{"formula": "HfCp(NMe2)3 adsorbed on α-quartz SiO2(0001) with 9.7 geminal silanols per nm²", "case": "undissociated, 0.70 molecules/nm²", "xc": "RPBE-D3//r2SCAN+rVV10", "remark": "the same calculation in r2SCAN+rVV10 missed its lab check; at best metastable, as a reacted form is lower in r2SCAN+rVV10", "adsorption energy E_ads (negative = exothermic) [eV]": -0.71}
{"formula": "P21/c-phase Hf0.5Zr0.5O2 doped with tungsten (6.25% of cation sites), charge-balanced by cation vacancies (3.12% of cation sites)", "case": "unstressed, disorder represented by a single Zr15Hf14W2O64 quasirandom cell", "xc": "DFT-PBEsol", "remark": "not checked against measurements", "smallest pseudocubic lattice constant [Å]": 5.107, "middle pseudocubic lattice parameter [Å]": 5.171, "longest pseudocubic lattice parameter [Å]": 5.282}
{"formula": "B33 PdZr", "case": "r²SCAN meta-GGA geometry, axes labelled b, c, a from longest to shortest", "xc": "HSE06 + Boltzmann transport with a constant mean free path", "remark": "the same calculation in r2SCAN missed its lab check; the lattice has imaginary phonons at 295 K in one or more functionals", "ordinary RH at 295 K (H ∥ a, low-field limit, negative if electron-like) [×10⁻¹⁰ m³/C]": -4.17, "weak-field ordinary Hall coefficient at 295 K with the magnetic field along the b axis [×10⁻¹⁰ m³/C]": 0.821, "ordinary Hall resistivity per unit field ρH/B at 295 K for weak B along c (negative for electron-like conduction) [×10⁻¹⁰ m³/C]": -4.08, "directional mean of the ordinary Hall coefficient for ωcτ ≪ 1 at 295 K (RH < 0 for electrons) [×10⁻¹⁰ m³/C]": -2.48}
{"formula": "beta-Si3N4", "case": "substitutional B on the Si site (B_Si), charge-state-specific ground-state geometry", "xc": "DD-r2SCAN", "remark": "not checked against measurements", "acceptor ionization energy (0/1-) [eV]": 1.38, "linear pressure coefficient of ε(0/-1) − E_VBM [meV/GPa]": -5, "rate of change with pressure of EC − ET for the (0/-1) level [meV/GPa]": 19}
{"formula": "Si substituting for Ir at the Σ3 (112)[1-10] symmetric tilt grain boundary in CsCl-type IrAl", "case": "one solute atom per 0.88 nm²", "xc": "DFT-PBEsol", "remark": "not checked against measurements", "Δ(2γ_int) per solute atom in the Rice-Wang model, solute at its most stable site on either fracture surface (negative = embrittling) [eV]": -3.24}
{"formula": "CuZr2S4", "sg": "Fd-3m", "case": "r2SCAN structure", "xc": "r2SCAN with spin–orbit coupling", "ballistic conductance per unit area across the (001) plane [×10¹⁵ S/m²]": 0.318, "ballistic conductance per unit area across the (110) plane [×10¹⁵ S/m²]": 0.343, "ballistic conductance per unit area across the (111) plane [×10¹⁵ S/m²]": 0.353}
{"formula": "Ta impurity at the fcc Cu Σ9 (221)[1-10] symmetric tilt GB", "case": "substitutional at Cu site, 1.3 solute atoms/nm²", "xc": "PBEsol + Landauer transport", "remark": "the same calculation in r2SCAN missed its lab check on pure metals' clean boundaries; may not be converged", "added area-specific resistance vs. the undoped boundary [fΩ m²]": 0.222, "resistance–area product (RA) [fΩ m²]": 0.469, "1 − T̄ (T̄ = mean electron transmission probability) [%]": 34.8, "ballistic Landauer conductance per unit area [×10¹⁵ S/m²]": 0.7427}
{"formula": "C at the symmetric (10-12)[1-210] tilt GB in Ru (hcp)", "case": "1.46 solutes per nm² of boundary", "xc": "RPBE", "remark": "the same calculation in r2SCAN missed its lab check", "energy change on moving the solute from its most stable bulk Ru site to the most stable segregation site (negative if bound) [eV]": -0.70}
{"formula": "reaction GaCl(AsH3)(g) + e⁻ → Ga(AsH3)(g) + Cl⁻(g)", "xc": "B2GP-PLYP-D3(BJ)//ωB97X-D3(BJ)", "remark": "not checked against measurements", "thermochemical threshold at 0 K [eV]": 1.18}
{"formula": "amorphous 4:1:1 indium-gallium-zinc oxide", "case": "In atom (bonded to 4 O; 3.06 Å from the defect) at an O vacancy holding one H (charge +1; as H on metal; the missing O was bonded to 3 In and 1 Ga; nearest metals In at 2.1 Å, Ga at 2.2 Å, In at 2.3 Å, In at 2.7 Å and Zn at 3.0 Å)", "xc": "DFT-r2SCAN", "remark": "not checked against measurements; a learned potential made the glass; without the cell's charged background, about 0.2 eV higher per unit of positive charge; with the core hole its sign may differ", "initial-state In 1s core-level binding energy shift relative to the In average in the defect-free film [eV]": 0.49, "defect-induced initial-state shift in the In 1s binding energy of the same atom [eV]": 0.04}
{"formula": "amorphous form of InGaZnO4", "case": "Zn atom (neighbours O at 1.91, 1.98 and 2.01 Å; H at 1.74 Å; nearest metal Ga at 2.91 Å; 1.74 Å from the defect) at an O vacancy holding two H (charge +2; as one H on metal and a hydroxyl; the missing O was bonded to 2 In, 1 Ga and 1 Zn; nearest metals In at 2.0 Å, Zn at 2.1 Å, Ga at 2.3 Å, In at 2.8 Å and Zn at 3.2 Å)", "xc": "LAK ΔSCF on r2SCAN geometries", "remark": "not checked against measurements; a learned potential made the glass; without the cell's charged background, about 0.2 eV higher per unit of positive charge", "Zn 2p chemical shift in binding energy, referenced to the average of all Zn sites in the defect-free film [eV]": 0.39}
{"formula": "amorphous 2:1:1 indium-gallium-zinc oxide", "case": "O atom (bonded to 2 In and 1 Zn; 2.81 Å from the defect) at an O vacancy (charge +2; the missing O was bonded to 2 In and 1 Zn; nearest metals In at 2.2 Å, Zn at 2.4 Å, In at 2.4 Å, In at 3.1 Å and Zn at 3.2 Å)", "xc": "DFT-r2SCAN", "remark": "not checked against measurements; a learned potential made the glass; without the cell's charged background, about 0.2 eV higher per unit of positive charge; with the core hole its sign may differ", "initial-state O 1s core-level binding energy shift relative to the O average in the defect-free film [eV]": -0.19, "defect-induced initial-state shift in the O 1s binding energy of the same atom [eV]": 0.01}